When the reaction OCHC(O)O* + O* → OC(O)CO* + OH* on Cu(111) is calculated with harmonic transition-state theory on r2SCAN+rVV10//rev-vdW-DF2 (remark: the same calculation in rev-vdW-DF2 missed its lab check on barriers), the lg(k<sub>f</sub>/s⁻¹) at 200 °C, site-normalised, unit coverages is 5.8, the lg(k<sub>f</sub>/s⁻¹) at 300 °C, site-normalised, unit coverages is 7.1, the lg(k<sub>f</sub>/s⁻¹) at 400 °C, site-normalised, unit coverages is 7.9 and the log10 of the reverse rate constant in s⁻¹ at 300 °C, per site at unit coverages is 6.3.
We ran harmonic transition-state theory on rev-vdW-DF2 on Br atom transfer from adsorbed SiBrN(CH<sub>3</sub>)<sub>2</sub> to the Si-terminated C54-TiSi<sub>2</sub>(111) surface, leaving SiN(CH<sub>3</sub>)<sub>2</sub>* (remark: this method missed its lab check on barriers) and found that its decadic logarithm of the forward rate coefficient in s⁻¹ at 200 °C is 8.5, its decadic logarithm of the forward rate coefficient in s⁻¹ at 300 °C is 9.4, its decadic logarithm of the forward rate coefficient in s⁻¹ at 400 °C is 10.0 and its log10 of the reverse rate constant in s⁻¹ at 300 °C, per site at unit coverages is 10.0.
We ran harmonic transition-state theory on optB88-vdW//rev-vdW-DF2 on the reaction Cu(iPr-amd)* + H* → Cu* + HiPr-amd* on Al-terminated θ-CuAl2(001) (HiPr-amd: N,N'-diisopropylacetamidine, iPr-amd: N,N'-diisopropylacetamidinate) (remark: the same calculation in rev-vdW-DF2 missed its lab check on barriers; the saddle is only one stage's, and another may be higher; DFT didn't follow the whole path) and found that its lg(k<sub>f</sub>/s⁻¹) at 200 °C, site-normalised, unit coverages is -2.9, its lg(k<sub>f</sub>/s⁻¹) at 300 °C, site-normalised, unit coverages is -0.1 and its lg(k<sub>f</sub>/s⁻¹) at 400 °C, site-normalised, unit coverages is 1.8.
When SiHI_ad → SiI_ad + H_ad on IrSi (011) (Si-terminated, axes b < a < c) is calculated with harmonic transition-state theory on RPBE//rev-vdW-DF2 (remark: the saddle has no imaginary mode on a rigid slab), the decadic logarithm of the forward rate coefficient in s⁻¹ at 200 °C is 8.9, the decadic logarithm of the forward rate coefficient in s⁻¹ at 300 °C is 9.6 and the decadic logarithm of the forward rate coefficient in s⁻¹ at 400 °C is 10.1.
When the reaction ring-C6* → chain-C6* on Si-terminated NbSi2(10-12) (chain-C6: a chain of bare carbon atoms, ring-C6: a ring of bare carbon atoms) is calculated with harmonic transition-state theory on optB88-vdW//rev-vdW-DF2 (remark: the same calculation in rev-vdW-DF2 missed its lab check on barriers; the surface itself rearranges), the decadic logarithm of the forward rate coefficient in s⁻¹ at 200 °C is 8.4, the decadic logarithm of the forward rate coefficient in s⁻¹ at 300 °C is 9.3, the decadic logarithm of the forward rate coefficient in s⁻¹ at 400 °C is 10.0 and the 300 °C reverse rate constant, log10(k/s⁻¹) is 0.7.
We ran harmonic transition-state theory on optB88-vdW//rev-vdW-DF2 on the reaction Ru(OH)* → RuO* + H* on Ru/Si-terminated CsCl-type RuSi(110) (remark: the same calculation in rev-vdW-DF2 missed its lab check on barriers) and found that its decadic logarithm of the forward rate coefficient in s⁻¹ at 200 °C is -1.8, its decadic logarithm of the forward rate coefficient in s⁻¹ at 300 °C is 0.6, its decadic logarithm of the forward rate coefficient in s⁻¹ at 400 °C is 2.3 and its log10 of the reverse rate constant in s⁻¹ at 300 °C, per site at unit coverages is 5.0.
We ran harmonic transition-state theory on optB88-vdW//rev-vdW-DF2 on the reaction Al(C2H5)3Cl* → Al(C2H5)2Cl* + C2H5* on Al/Ir-terminated IrAl(110) (remark: the same calculation in rev-vdW-DF2 missed its lab check on barriers; a bond is so stretched that an adsorbate may be little more than its pieces; the barrier may be far too high, as the path may not begin at the reactant's lowest pose; the path may not begin at the reactant's pose; no saddle was found on the path) and found that its decadic logarithm of the forward rate coefficient in s⁻¹ at 200 °C is 10.4, its decadic logarithm of the forward rate coefficient in s⁻¹ at 300 °C is 11.0 and its decadic logarithm of the forward rate coefficient in s⁻¹ at 400 °C is 11.5.
We ran harmonic transition-state theory on r2SCAN+rVV10//rev-vdW-DF2 on acac transfer from adsorbed Al(acac)(CH<sub>3</sub>) to the Al/Rh-terminated RhAl(110) surface to leave adsorbed Al(CH<sub>3</sub>) (acac: acetylacetonate) (remark: the same calculation in rev-vdW-DF2 missed its lab check on barriers) and found that its decadic logarithm of the forward rate coefficient in s⁻¹ at 200 °C is -2.3, its decadic logarithm of the forward rate coefficient in s⁻¹ at 300 °C is 0.9, its decadic logarithm of the forward rate coefficient in s⁻¹ at 400 °C is 3.2 and its log10 of the reverse rate constant in s⁻¹ at 300 °C, per site at unit coverages is 7.2.
When the CO<sub>2</sub>* → CO* + O* step on an Ru(0001) surface pre-dosed with 9.8 CO per nm² (1.02 nm² cell) is calculated with harmonic transition-state theory on RPBE//rev-vdW-DF2 (remark: the barrier may be too high, as the path starts above the reactants' lowest state; the reactant is unbound in this method, so this means little), the decadic logarithm of the forward rate coefficient in s⁻¹ at 200 °C is -0.9, the decadic logarithm of the forward rate coefficient in s⁻¹ at 300 °C is 1.2 and the decadic logarithm of the forward rate coefficient in s⁻¹ at 400 °C is 2.8.
When the reaction SiHOC(CH3)(CHC(CH3)(O))* → acac* + SiH* on Ni(111) (acac: acetylacetonate) is calculated with harmonic transition-state theory on optB88-vdW//rev-vdW-DF2 (remark: the same calculation in rev-vdW-DF2 missed its lab check on barriers), the decadic logarithm of the forward rate coefficient in s⁻¹ at 200 °C is 5.7, the decadic logarithm of the forward rate coefficient in s⁻¹ at 300 °C is 7.0, the decadic logarithm of the forward rate coefficient in s⁻¹ at 400 °C is 7.9 and the log10 of the reverse rate constant in s⁻¹ at 300 °C, per site at unit coverages is 10.3.
When the Mo(NH<sub>2</sub>)I(ad) → Mo(HI)(NH)(ad) step on the Mo/N termination of β-Mo<sub>2</sub>N(001) is calculated with harmonic transition-state theory on RPBE//rev-vdW-DF2 (remark: the program warned about an electronic state; a lower path, on which other bonds change too, may exist; the barrier may be too low, as DFT didn't follow the whole path), the decadic logarithm of the forward rate coefficient in s⁻¹ at 200 °C is -19.3, the decadic logarithm of the forward rate coefficient in s⁻¹ at 300 °C is -13.6 and the decadic logarithm of the forward rate coefficient in s⁻¹ at 400 °C is -9.6.
We ran harmonic transition-state theory on r2SCAN+rVV10//rev-vdW-DF2 on the surface reaction chd(ads) → cyclo[CCHCH<sub>2</sub>CH<sub>2</sub>CHCH](ads) + H(ads) on Co(0001) (chd: 1,3-cyclohexadiene) (remark: the same calculation in rev-vdW-DF2 missed its lab check on barriers) and found that its decadic logarithm of the forward rate coefficient in s⁻¹ at 200 °C is 6.5, its decadic logarithm of the forward rate coefficient in s⁻¹ at 300 °C is 7.7, its decadic logarithm of the forward rate coefficient in s⁻¹ at 400 °C is 8.5, its log10 of the reverse rate constant in s⁻¹ at 300 °C, per site at unit coverages is 9.2 and its log10 of the reaction probability per incident gas molecule at 300 °C is 0.0.
When dissociation of adsorbed O<sub>2</sub> into 2 adsorbed O atoms on Ir(111) is calculated with harmonic transition-state theory on rev-vdW-DF2 (remark: this method missed its lab check on barriers), the decadic logarithm of the forward rate coefficient in s⁻¹ at 200 °C is 11.9, the decadic logarithm of the forward rate coefficient in s⁻¹ at 300 °C is 12.1, the decadic logarithm of the forward rate coefficient in s⁻¹ at 400 °C is 12.3, the log10 of the reverse rate constant in s⁻¹ at 300 °C, per site at unit coverages is -8.4 and the log10 of the reaction probability per incident gas molecule at 300 °C is 0.0.
When surface decomposition of SiBrCl* to SiCl* + Br* on the Si termination of tetragonal-phase MoSi<sub>2</sub>(112) is calculated with harmonic transition-state theory on r2SCAN+rVV10//rev-vdW-DF2 (remark: the same calculation in rev-vdW-DF2 missed its lab check on barriers), the decadic logarithm of the forward rate coefficient in s⁻¹ at 200 °C is 10.1, the decadic logarithm of the forward rate coefficient in s⁻¹ at 300 °C is 10.5 and the decadic logarithm of the forward rate coefficient in s⁻¹ at 400 °C is 10.8.
We ran harmonic transition-state theory on r2SCAN+rVV10//rev-vdW-DF2 on the reaction PF3* → PF2* + F* on Rh(111) (remark: the same calculation in rev-vdW-DF2 missed its lab check on barriers; the slab's lower magnetic state isn't used) and found that its decadic logarithm of the forward rate coefficient in s⁻¹ at 200 °C is 2.0, its decadic logarithm of the forward rate coefficient in s⁻¹ at 300 °C is 3.9, its decadic logarithm of the forward rate coefficient in s⁻¹ at 400 °C is 5.3, its log10 of the reverse rate constant in s⁻¹ at 300 °C, per site at unit coverages is 6.2 and its log10 of the reaction probability per incident gas molecule at 300 °C is 0.0.
When surface decomposition of CH<sub>3</sub>CCH<sub>3</sub>* to CH<sub>3</sub>CCH<sub>2</sub>* + H* on the Si termination of tetragonal-phase WSi<sub>2</sub>(112) is calculated with harmonic transition-state theory on optB88-vdW//rev-vdW-DF2 (remark: the same calculation in rev-vdW-DF2 missed its lab check on barriers), the decadic logarithm of the forward rate coefficient in s⁻¹ at 200 °C is 6.6, the decadic logarithm of the forward rate coefficient in s⁻¹ at 300 °C is 7.8, the decadic logarithm of the forward rate coefficient in s⁻¹ at 400 °C is 8.7 and the log10 of the reverse rate constant in s⁻¹ at 300 °C, per site at unit coverages is 2.6.
When CH<sub>2</sub>CH* dissociation into CH<sub>2</sub>* and CH* on Mo(110) is calculated with harmonic transition-state theory on rev-vdW-DF2 (remark: this method missed its lab check on barriers; the barrier may be far too high, as the path may not begin at the reactant's lowest pose; only an estimate, as no saddle converged), the decadic logarithm of the forward rate coefficient in s⁻¹ at 200 °C is 4.0, the decadic logarithm of the forward rate coefficient in s⁻¹ at 300 °C is 5.7, the decadic logarithm of the forward rate coefficient in s⁻¹ at 400 °C is 6.8 and the log10 of the reverse rate constant in s⁻¹ at 300 °C, per site at unit coverages is 0.6.
When the bond-breaking step that turns adsorbed SiClI<sub>3</sub> into adsorbed SiI<sub>3</sub> plus chlorine adatom on Ni/Si-terminated NiSi(111) is calculated with harmonic transition-state theory on optB88-vdW//rev-vdW-DF2 (remark: the same calculation in rev-vdW-DF2 missed its lab check on barriers; the path may rise further; a lower path, on which other bonds change too, may exist; only an estimate, as no saddle converged), the decadic logarithm of the forward rate coefficient in s⁻¹ at 200 °C is 8.2, the decadic logarithm of the forward rate coefficient in s⁻¹ at 300 °C is 9.0, the decadic logarithm of the forward rate coefficient in s⁻¹ at 400 °C is 9.5, the log10 of the reverse rate constant in s⁻¹ at 300 °C, per site at unit coverages is -6.4 and the log10 of the reaction probability per incident gas molecule at 300 °C is -1.3.
When CH<sub>3</sub>NHCH(ads) → CH<sub>3</sub>NHC(ads) + H(ads) on Si-terminated CoSi<sub>2</sub>(111) is calculated with harmonic transition-state theory on optB88-vdW//rev-vdW-DF2 (remark: the same calculation in rev-vdW-DF2 missed its lab check on barriers), the decadic logarithm of the forward rate coefficient in s⁻¹ at 200 °C is 5.0, the decadic logarithm of the forward rate coefficient in s⁻¹ at 300 °C is 6.6, the decadic logarithm of the forward rate coefficient in s⁻¹ at 400 °C is 7.8 and the log10 of the reverse rate constant in s⁻¹ at 300 °C, per site at unit coverages is 5.6.
We ran harmonic transition-state theory on rev-vdW-DF2 on CH<sub>3</sub>CH(ads) → CH<sub>2</sub>CH(ads) + H(ads) on Si-terminated TaSi<sub>2</sub>(10-12) (remark: this method missed its lab check on barriers) and found that its decadic logarithm of the forward rate coefficient in s⁻¹ at 200 °C is 6.7, its decadic logarithm of the forward rate coefficient in s⁻¹ at 300 °C is 7.7, its decadic logarithm of the forward rate coefficient in s⁻¹ at 400 °C is 8.4 and its log10 of the reverse rate constant in s⁻¹ at 300 °C, per site at unit coverages is 7.2.
When CH<sub>2</sub>C(ads) → CH<sub>2</sub>(ads) + C(ads) on Si-terminated Mo<sub>3</sub>Si(110) is calculated with harmonic transition-state theory on optB88-vdW//rev-vdW-DF2 (remark: the same calculation in rev-vdW-DF2 missed its lab check on barriers), the decadic logarithm of the forward rate coefficient in s⁻¹ at 200 °C is -5.4, the decadic logarithm of the forward rate coefficient in s⁻¹ at 300 °C is -2.2, the decadic logarithm of the forward rate coefficient in s⁻¹ at 400 °C is 0.1 and the log10 of the reverse rate constant in s⁻¹ at 300 °C, per site at unit coverages is 7.3.
We ran harmonic transition-state theory on r2SCAN+rVV10//rev-vdW-DF2 on the dissociation of adsorbed AlBr<sub>3</sub> into adsorbed AlBr<sub>2</sub> and Br on W(110) (remark: the same calculation in rev-vdW-DF2 missed its lab check on barriers; a pose with a barely broken bond is lower) and found that its decadic logarithm of the forward rate coefficient in s⁻¹ at 200 °C is 12.3, its decadic logarithm of the forward rate coefficient in s⁻¹ at 300 °C is 12.3 and its decadic logarithm of the forward rate coefficient in s⁻¹ at 400 °C is 12.3.
When the bond-breaking step that turns adsorbed SiClI<sub>3</sub> into adsorbed SiClI<sub>2</sub> plus iodine adatom on Co/Si-terminated CoSi(100) is calculated with harmonic transition-state theory on r2SCAN+rVV10//rev-vdW-DF2 (remark: the same calculation in rev-vdW-DF2 missed its lab check on barriers; an adsorbate has partly split; the slab's lower magnetic state isn't used), the decadic logarithm of the forward rate coefficient in s⁻¹ at 200 °C is 11.9, the decadic logarithm of the forward rate coefficient in s⁻¹ at 300 °C is 11.9 and the decadic logarithm of the forward rate coefficient in s⁻¹ at 400 °C is 12.0.
When the reaction AlBr2Cl* → AlBrCl* + Br* on Al/Sc-terminated Al3Sc(111) is calculated with harmonic transition-state theory on r2SCAN+rVV10//rev-vdW-DF2 (remark: the same calculation in rev-vdW-DF2 missed its lab check on barriers), the decadic logarithm of the forward rate coefficient in s⁻¹ at 200 °C is 10.9, the decadic logarithm of the forward rate coefficient in s⁻¹ at 300 °C is 11.2, the decadic logarithm of the forward rate coefficient in s⁻¹ at 400 °C is 11.4, the log10 of the reverse rate constant in s⁻¹ at 300 °C, per site at unit coverages is 9.1 and the log10 of the reaction probability per incident gas molecule at 300 °C is 0.0.